Calculated properties

We ran r2SCAN meta-GGA on Sr2Rh4ZnSb3 (P-4m2) and found that its L* (CIELAB colour) is 78, its CIELAB a* is 1, its b* value is 2 and its CIELAB chroma C* is 3.